Computed values

amorphous 2:1:3 indium-gallium-zinc oxide, Ga atom (neighbours O at 1.84, 1.85 and 1.86 Å; H at 1.61 Å; nearest metal In at 3.03 Å; 1.61 Å from the defect) at an O vacancy holding two H (charge 0; as two H on metals; the missing O was bonded to 1 In, 1 Ga and 2 Zn; nearest metals Ga at 1.9 Å, Zn at 2.1 Å, Zn at 2.1 Å, In at 2.4 Å and Zn at 3.3 Å) | LAK on r2SCAN geometries (remark: such values missed their lab check; a learned potential made the glass) | quadrupole coupling C_Q of ⁷¹Ga 14.4 MHz | field-gradient asymmetry η 0.73